{"compound": "a-Ga-Zn-O (cation ratio Ga:Zn = 5:1)", "system": "O atom (bonded to 3 Ga at 1.84 to 1.95 Å), defect-free, melt-quenched sample 6", "method": "r2SCAN with semicore states", "remark": "such values missed their lab check; a learned potential made the glass", "¹⁷O quadrupole coupling constant (C_Q) [MHz]": 5.59}
{"compound": "a-In-Zn-O (cation ratio In:Zn = 2:1)", "system": "O atom (bonded to 3 In and 1 Zn; 3.55 Å from the defect) at interstitial H (charge -1; as H on metal; nearest metals Zn at 1.6 Å, Zn at 2.4 Å, In at 2.7 Å, In at 3.3 Å and In at 3.4 Å)", "method": "HSE06 on r2SCAN geometries", "remark": "such values missed their lab check; a learned potential made the glass; usually not the lowest form at this charge; the sign means little, as η is near 1", "¹⁷O quadrupole coupling constant (C_Q) [MHz]": -1.54}
{"compound": "amorphous oxide with a metal composition of In:Ga:Zn = 10:1:1", "system": "O atom (bonded to 4 In; 3.37 Å from the defect) (the lower in coupling of 2 such) at an O vacancy (charge +2; the missing O was bonded to 2 In and 1 Zn; nearest metals In at 2.4 Å, Zn at 2.5 Å, In at 2.6 Å, In at 3.3 Å and In at 3.6 Å)", "method": "HSE06 on r2SCAN geometries", "remark": "such values missed their lab check; a learned potential made the glass; the structure isn't a minimum in HSE06; includes a lasting rearrangement of the glass; the sign means little, as η is near 1", "¹⁷O quadrupole coupling constant (C_Q) [MHz]": 1.83}
{"compound": "amorphous In-Ga-Zn oxide (In:Ga:Zn = 4:1:1)", "system": "O atom (bonded to 1 In, 1 Ga and 2 Zn; 3.11 Å from the defect) at an O vacancy (charge +2; the missing O was bonded to 2 In, 1 Ga and 1 Zn; nearest metals Zn at 2.2 Å, Ga at 2.3 Å, In at 2.5 Å, In at 2.5 Å and Ga at 3.2 Å)", "method": "HSE06 on r2SCAN geometries", "remark": "such values missed their lab check; a learned potential made the glass; includes a lasting rearrangement of the glass; the sign means little, as η is near 1", "¹⁷O quadrupole coupling constant (C_Q) [MHz]": -2.92}
{"compound": "am-In2O3", "system": "O atom (bonded to 4 In at 2.00 to 2.53 Å), defect-free, melt-quenched sample 6", "method": "r2SCAN with semicore states", "remark": "such values missed their lab check; a learned potential made the glass", "¹⁷O quadrupole coupling constant (C_Q) [MHz]": 3.73}
{"compound": "amorphous Ga-Zn oxide (Ga:Zn = 1:1)", "system": "O atom (bonded to 2 Ga and 2 Zn; 2.60 Å from the defect) at an O vacancy (charge +2; the missing O was bonded to 2 Ga and 2 Zn; nearest metals Ga at 2.2 Å, Zn at 2.4 Å, Zn at 2.5 Å, Ga at 2.6 Å and Ga at 3.2 Å)", "method": "DFT (r2SCAN)", "remark": "such values missed their lab check; a learned potential made the glass", "¹⁷O quadrupole coupling constant (C_Q) [MHz]": 2.78, "quadrupole asymmetry parameter η": 0.65}
{"compound": "a-In-Zn-O (cation ratio In:Zn = 5:1)", "system": "O atom (bonded to 3 In and 1 Zn; 3.23 Å from the defect) at an O vacancy (charge +2; the missing O was bonded to 3 In; nearest metals In at 2.3 Å, In at 2.5 Å, In at 3.2 Å, In at 3.6 Å and In at 3.7 Å)", "method": "HSE06 on r2SCAN geometries", "remark": "such values missed their lab check; a learned potential made the glass; includes a lasting rearrangement of the glass", "¹⁷O quadrupole coupling constant (C_Q) [MHz]": 2.48}
{"compound": "a-Ga-Zn-O (cation ratio Ga:Zn = 2:1)", "system": "O atom (bonded to 2 Ga and 1 Zn; 3.89 Å from the defect) at interstitial H (charge +1; as a hydroxyl; nearest metals Ga at 2.3 Å, Ga at 2.6 Å, Ga at 2.7 Å, Ga at 3.1 Å and Ga at 3.3 Å)", "method": "LAK on r2SCAN geometries", "remark": "such values missed their lab check; a learned potential made the glass; includes a lasting rearrangement of the glass; the sign means little, as η is near 1", "¹⁷O quadrupole coupling constant (C_Q) [MHz]": -4.54}
{"compound": "amorphous In-Ga-Zn oxide (In:Ga:Zn = 3:1:1)", "system": "O atom (bonded to 3 In and 1 Ga; 3.99 Å from the defect) at an O vacancy (charge 0; the missing O was bonded to 2 In and 1 Ga; nearest metals In at 1.4 Å, Ga at 1.8 Å, In at 2.9 Å, In at 3.3 Å and Zn at 3.5 Å)", "method": "LAK on r2SCAN geometries", "remark": "such values missed their lab check; a learned potential made the glass; includes a lasting rearrangement of the glass", "¹⁷O quadrupole coupling constant (C_Q) [MHz]": -2.31}
{"compound": "amorphous In-Ga oxide (In:Ga = 1:5)", "system": "O atom (bonded to 3 Ga; 2.58 Å from the defect) at an O vacancy holding one H (charge -1; as H on metal; the missing O was bonded to 1 In and 2 Ga; nearest metals Ga at 1.3 Å, Ga at 1.8 Å, In at 2.4 Å, Ga at 3.1 Å and Ga at 3.6 Å)", "method": "DFT (r2SCAN)", "remark": "such values missed their lab check; a learned potential made the glass; the structure isn't a minimum in HSE06; it may ionize in a larger cell; metals trap two of the electrons, and in HSE06 such forms are almost never as stable as charge +1", "¹⁷O quadrupole coupling constant (C_Q) [MHz]": 4.64, "quadrupole asymmetry parameter η": 0.20}
{"compound": "amorphous oxide with a metal composition of In:Ga:Zn = 2:3:1", "system": "O atom (bonded to 1 In and 2 Ga; 3.53 Å from the defect) at interstitial H (charge +1; as a hydroxyl; nearest metals Ga at 2.4 Å, Ga at 2.7 Å, Ga at 2.7 Å, Ga at 3.4 Å and In at 3.5 Å)", "method": "HSE06 on r2SCAN geometries", "remark": "such values missed their lab check; a learned potential made the glass", "¹⁷O quadrupole coupling constant (C_Q) [MHz]": 5.36}
{"compound": "amorphous InGaZnO4 of low density (5.53 g/cm³)", "system": "O atom (bonded to 2 In and 1 Zn; 2.82 Å from the defect) at an O vacancy with one H 2.6 Å away (charge -1; as H on metal; the missing O was bonded to 2 In and 1 Zn; the metals nearest to the vacant site are In at 1.5 Å, In at 1.9 Å, Zn at 3.3 Å, Zn at 3.4 Å and Zn at 3.5 Å)", "method": "DFT (r2SCAN)", "remark": "such values missed their lab check; a learned potential made the glass; the structure isn't a minimum in HSE06; metals trap two of the electrons, and in HSE06 such forms are almost never as stable as charge +1", "¹⁷O quadrupole coupling constant (C_Q) [MHz]": 3.32, "quadrupole asymmetry parameter η": 0.65}